α-quartz silica, (Mg(Si)–Naᵢ) defect complex, q = -1 by r²SCAN (remark: such values missed their lab check) → initial-state Si 2p core-level binding-energy shift relative to the perfect crystal (single atom 4.1 Å from the defect center, lower value of the 2 inequivalent sites at that distance) -1.81 eV, Si 2p BE shift vs. defect-free bulk in the initial-state approximation (single atom 4.1 Å from the defect centre, higher-valued of 2 environments at this distance) -0.16 eV, defect-induced change in the 1s binding energy of one oxygen atom 4.4 Å from the center of the defect (initial-state model, relative to the perfect crystal) -0.33 eV
m-hafnia, (Ti(Hf)–V(O)) defect complex, O site with Hf coordination number 4 and average bond distance 2.20 Å, supercell moment 1 μB for charge -1, 2 μB for charge -2 by DD-r2SCAN (remark: such values missed their lab check) → relaxation energy in charge state -1, from the equilibrium geometry of charge state -2 0.86 eV, S (q = -1, from the q = -2 geometry) 17, ħΩ (charge -1, -1/-2 configuration coordinate) 43 meV, relaxation energy in charge state -2, from the equilibrium geometry of charge state -1 0.83 eV, S (q = -2, from the q = -1 geometry) 17, ħΩ (charge -2, -1/-2 configuration coordinate) 41 meV